Simulation summary

According to r2SCAN+rVV10, the reaction Si-H* + SiMe3(NMe2) → Si-SiMe3* + HNMe2 (SiMe3(NMe2) = (dimethylamino)trimethylsilane) on Si(100)-(2×1), with one OH and one H on each dimer, and every OH on the same side of the row (1.18 nm² cell) (remark: this method missed its lab check on barriers) has an activation barrier from the adsorbed state of 1.50 eV and an apparent activation energy relative to the separated reactants of 0.68 eV.

At the HSE06-D3(BJ)//r2SCAN+rVV10 level, the reaction O-Zr(C5H5)(NMe2)2* + H → O-Zr(C5H5)(NMe2)(NMeCH2)* + H2 (hydrogen abstraction by a radical; following O-H* + ZrCp(NMe2)3 → O-Zr(C5H5)(NMe2)2* + HNMe2; the grafted Zr is bonded to one O of the surface) on α-cristobalite SiO2(101) with 4.9 single silanols per nm² (1.63 nm² cell) (remark: not checked against measurements) shows an activation energy from the adsorbed state of 0.02 eV, an energy of the transition state with respect to the infinitely separated reactants of 0.08 eV, a reverse activation energy relative to the adsorbed products of 0.70 eV and an overall barrier E_b (biggest climb from any state to a downstream state, up to and including desorption) of 0.08 eV.

According to r2SCAN+rVV10, the reaction Si2H6(g) → SiH3* + SiH3* (dissociative adsorption) at the two atoms of one dimer (bare Si and bare Si) on Si(001)-(2×1):H with one Ge atom in the nearest like top-layer position not directly bonded to the reaction site, which is itself not part of the H coverage (2.36 nm² cell) (remark: this method missed its lab check on barriers) has an activation energy from the adsorbed state of 0.40 eV, a TS energy vs. separated reactants of -0.02 eV, an energy barrier of the reverse step of 2.67 eV and an effective energy barrier (largest climb from any state to any later state on the path) of 0.40 eV.

At the RPBE//r2SCAN+rVV10 level, the etch step *TiF + *O + HF(g) + HF(g) → *TiF-F + *O-H + HF(g) (HF splitting its H-F bond over TiF and O, with a second HF as the proton's relay) on fluorinated rutile TiO2(110) (5.2 terminal F/nm², 5.2 bridging F/nm²) (1.15 nm² cell) (remark: not checked against measurements; sensitive to the slab's thickness; the surface is metastable, as it has a lower form) shows an activation energy from the adsorbed state of 1.44 eV, an E_TS relative to the separated reactants of 1.38 eV and a reverse activation energy from the adsorbed products of 0.43 eV.

At the rev-vdW-DF2//r2SCAN+rVV10 level, the reaction O-H* + O-Hf(NEtMe)3* → (O)2Hf(NEtMe)2* + HNEtMe (later ligand exchange; following O-H* + Hf(NEtMe)4 → O-Hf(NEtMe)3* + HNEtMe; the grafted Hf is bonded to two O and one OH of the surface) on hydroxylated monoclinic ZrO2(001), with 7.5 bridging OH per nm² (1.07 nm² cell) (remark: r2SCAN+rVV10 missed its lab check on barriers) shows a reaction barrier of 0.37 eV, a reverse activation energy from the adsorbed products of 1.25 eV and a max(E_j − E_i) over all states i and later states j of the reaction path, including the desorbed state of 1.17 eV.

According to r2SCAN+rVV10, the reaction N-H* + HfCl4 → N-HfCl3* + HCl on amorphous Si3N4 with 4.3 F and 4.3 NH per nm² (1.16 nm² cell) (remark: this method missed its lab check on barriers; its edge-sharing tetrahedra may be unusually reactive; one patch of a glass that a learned potential made; the slab has a lower form) has an activation barrier from the adsorbed state of 1.22 eV and an apparent activation energy relative to the separated reactants of 0.24 eV.

According to rev-vdW-DF2//r2SCAN+rVV10, the reaction MoOCl3* + H2 → MoHCl3(OH)* on AlN(0001), with NH2 on three in four of the top Al atoms and NH3 on the rest, carrying the product of N-H* + MoOCl4 → N-MoOCl3* + HCl (1.00 nm² cell) (remark: not checked against measurements; the polar slab has an unscreened field; the precursor's own reaction is doubtful; the reference surface relaxed to a lower form) has an activation barrier from the adsorbed state of 1.98 eV, an apparent activation energy relative to the separated reactants of 1.91 eV and a ΔE_r for forming the adsorbed products from the non-interacting reactants of 0.65 eV.

At the rev-vdW-DF2//r2SCAN+rVV10 level, the etch step *AlF2 + *O + HF(g) + H2O(g) → *AlF2-F + *O-H + H2O(g) (HF splitting its H-F bond over AlF2 and O, with H2O as the proton's relay) on amorphous Al2O3 with 7.2 F per nm² (at a site with one Al that starts bonded to F at 1.65, F at 1.72, O at 1.79 and O at 1.82 Å, 1.11 nm² cell) (remark: not checked against measurements; a higher saddle may lie on the way; one patch of a glass that a learned potential made; one site of one small amorphous model; other bonds change too; the barrier may be largely the molecule's release from another site; the saddle covers only a later part of the step; the surface is metastable, as it has a lower form) shows an activation energy from the adsorbed state of 0.62 eV and an E_TS (relative to separated reactants) of -1.48 eV.

At the RPBE//r2SCAN+rVV10 level, the reaction CH3* + H* → CH4(g) (recombinative desorption) at the two atoms of one dimer (Ge-CH3 and Ge-H) on otherwise H-covered Ge(001)-2×1 (2.56 nm² cell) (remark: r2SCAN+rVV10 missed its lab check on barriers) shows a reaction barrier of 2.20 eV and a reverse activation energy from the adsorbed products of 1.75 eV.

According to RPBE//r2SCAN+rVV10, the reaction Cl* + H* → HCl(g) (recombinative desorption) at neighbouring atoms of two dimers in one row (Ge-Cl and Ge-H) on otherwise bare Ge(001)-2×1 with one Sb atom paired with the first atom in its dimer (2.56 nm² cell) (remark: r2SCAN+rVV10 missed its lab check on barriers; no saddle was found) has a reaction barrier of 1.39 eV.

At the rev-vdW-DF2//r2SCAN+rVV10 level, the reaction O-H* + RuO4 → O-RuO3(OH)* on a-Ta2O5 (4.7 OH/nm²) (1.27 nm² cell) (remark: r2SCAN+rVV10 missed its lab check on barriers; a lower path may exist; one patch of a glass that a learned potential made; the slab has a lower form) shows an activation barrier from the adsorbed state of 1.39 eV and an apparent activation energy relative to the separated reactants of 0.86 eV.

According to optB88-vdW//r2SCAN+rVV10, the reaction Co(CO)3(NO) → Co(CO)3* + NO* on bare Cu(111) slab (0.88 nm² cell) (remark: r2SCAN+rVV10 missed its lab check on barriers; a structure isn't fully relaxed) has an activation barrier from the adsorbed state of 0.29 eV and an apparent activation energy relative to the separated reactants of -0.24 eV.

At the r2SCAN+rVV10 level, the etch step *NbBr3 + *Br → NbBr4(g) (the Nb is an adatom, and takes Br from the terrace) on Nb(110) bearing 0.8 terrace Br per nm² (1.23 nm² cell) (remark: not checked against measurements; the saddle may be that of another motion) shows an activation energy E_a of 0.49 eV and a reverse activation energy from the adsorbed products of 0.21 eV.

According to optB88-vdW//r2SCAN+rVV10, the reaction SiMe2(C2H4CF3)(NMe2) → C7H15F3NSi* + H* (by C-H scission; SiMe2(C2H4CF3)(NMe2) = (dimethylamino)dimethyl(3,3,3-trifluoropropyl)silane) on bare Mo(110) slab (1.12 nm² cell) (remark: r2SCAN+rVV10 missed its lab check on barriers) has an activation barrier from the adsorbed state of 0.51 eV and an apparent activation energy relative to the separated reactants of -0.82 eV.

According to ωB97M-V//r2SCAN+rVV10, the etch step *OH + *OH → *O + H2O(g) (H2O forming from OH and a neighbouring OH; once the site has reacted with 2 HBr) on pristine monoclinic HfO2(001) (1.06 nm² cell) (remark: not checked against measurements; the initial surface may have a lower form; the surface is metastable, as it has a lower form) has an activation energy E_a of 1.50 eV and a largest cumulative energy rise from any state to a later one on the reaction and desorption pathway of 1.93 eV.

At the r2SCAN+rVV10 level, the reaction B-N + HF → B-F + H-N of one molecule with one B-N bond in amorphous SiBCN with 8% H (modelled as Si28B24N54C8H10) (at the bond with the lowest transition state found) (remark: barely checked against measurements; the glass is a bond-switching model; this glass's gap and easiest reactions may be those of defects; probably about 0.2 eV too low, to judge by coupled cluster on molecules; the molecule may have easier ways to react; the attacked bond doesn't fully break) shows an energy barrier relative to the most stable pre-reaction complex at the bond of 0.14 eV.

At the ωB97M-V//r2SCAN+rVV10 level, the reaction O-H* + O-Si(SiCl3)Cl2* → (O)2Si(SiCl3)Cl* + HCl (later ligand exchange; following O-H* + Si2Cl6 → O-Si(SiCl3)Cl2* + HCl; the grafted Si is bonded to one O of the surface; SiCl3 = trichlorosilyl) on amorphous InGaZnO4 with 6.9 OH per nm² (1.16 nm² cell) (remark: r2SCAN+rVV10 missed its lab check on barriers; may be largely strain; one patch of a glass that a learned potential made) shows a reaction barrier of 0.34 eV, a reverse activation energy from the adsorbed products of 0.49 eV and a max(E_j − E_i) over all states i and later states j of the reaction path, including the desorbed state of 0.40 eV.

At the rev-vdW-DF2 on r2SCAN+rVV10 geometries level, the reaction Nb-O + H2O → Nb-OH + H-O of one molecule with one Nb-O bond in Nb2O5 (amorphous) (at one 1.86 Å bond picked for a low transition state and for a low product, with the attacked Nb bonded to 5 O, and the leaving O to 2 Nb at an angle of 110° to the bond) (remark: barely checked against measurements; a learned potential made the glass; other bonds change too; probably about 0.2 eV too low, to judge by coupled cluster on molecules; the search is unsure in glasses with a metal; the attacked bond doesn't fully break) shows an energy barrier relative to the most stable pre-reaction complex at the bond of 0.67 eV.

At the RPBE//r2SCAN+rVV10 level, the reaction GaCl3(g) → GaCl2* + Cl* (dissociative adsorption; GaCl2 goes to the N rest atom and Cl to the Ga adatom) at an adatom and the nearest rest atom (bare Ga and bare N) on clean GaN(000-1)-2×2 with Ga adatoms (1.05 nm² cell) (remark: r2SCAN+rVV10 missed its lab check on barriers) shows an activation energy from the adsorbed state of 0.23 eV, a TS energy vs. separated reactants of -2.63 eV and an energy barrier of the reverse step of 0.54 eV.

At the RPBE//r2SCAN+rVV10 level, the reaction H* + H* → H2(g) (recombinative desorption) at the two atoms of one dimer (Si-H and Si-H) on otherwise clean Si(001)-(2×1) with one subsurface P atom directly below the reaction site (2.36 nm² cell) (remark: r2SCAN+rVV10 missed its lab check on barriers) shows a reaction barrier of 2.47 eV and a reverse activation energy from the adsorbed products of 0.74 eV.

According to RPBE//r2SCAN+rVV10, the etch step *Au + *Cl → AuCl(g) (the Au is an adatom, and takes Cl from the terrace) on Au(111) bearing 0.9 terrace Cl per nm² (1.16 nm² cell) (remark: not checked against measurements; a higher saddle may lie on the way) has an activation energy E_a of 0.01 eV, a reverse activation energy from the adsorbed products of 0.31 eV and a largest cumulative energy rise from any state to a later one on the reaction and desorption pathway of 1.17 eV.

At the ωB97M-V//r2SCAN+rVV10 level, the reaction PH3(g) → PH2* + H* (dissociative adsorption; PH2 goes to the Ga atom and H to the As atom) at a threefold atom at the trench's edge and the dimer atom that it bears (bare Ga and bare As) on clean GaAs(001)-β2(2×4) (2.55 nm² cell) (remark: r2SCAN+rVV10 missed its lab check on barriers) shows an activation energy from the adsorbed state of 1.52 eV, a TS energy vs. separated reactants of 0.72 eV and an energy barrier of the reverse step of 1.55 eV.

At the optB88-vdW//r2SCAN+rVV10 level, the reaction phenol → OPh* + H* (by O-H scission) on bare Ru(0001) slab (1.01 nm² cell) (remark: r2SCAN+rVV10 missed its lab check on barriers) shows an activation barrier from the adsorbed state of 0.39 eV and an apparent activation energy relative to the separated reactants of -1.84 eV.

At the HSE06-D3(BJ)//r2SCAN+rVV10 level, the ligand transfer F* + Sn(acac)2 → acac* + SnF(acac), which hands acac to a top Al atom (originally bonded to 5 F) on α-AlF3, (11-20) surface (1.39 nm² cell) (remark: r2SCAN+rVV10 missed its lab check on barriers; a higher saddle may lie on the way; a lower path may exist; the saddle may be that of another motion) shows an activation energy from the adsorbed state of 1.12 eV, an E_TS relative to the separated reactants of -1.19 eV and an E_a,rev (from an intermediate) of 1.16 eV.

At the r2SCAN+rVV10 level, the reaction Ru(dmbd)(CO)3 → Ru(dmbd)(CO)2* + CO* (Ru(dmbd)(CO)3 = tricarbonyl(2,3-dimethylbutadiene)ruthenium) on bare W(110) slab (1.13 nm² cell) (remark: this method missed its lab check on barriers) shows an activation barrier from the adsorbed state of 0.36 eV and an apparent activation energy relative to the separated reactants of -5.38 eV.

According to r2SCAN+rVV10, the ligand transfer F* + HCl → Cl* + HF, which hands Cl to a top Hf atom (originally bonded to 6 F) on a-HfF4 (1.39 nm² cell) (remark: this method missed its lab check on barriers; one site of one small amorphous model) has an activation energy from the adsorbed state of 0.31 eV, an E_TS relative to the separated reactants of -0.26 eV, a reverse activation energy from the adsorbed products of 0.20 eV and a largest cumulative energy rise from any state to a later one on the reaction and desorption pathway of 0.76 eV.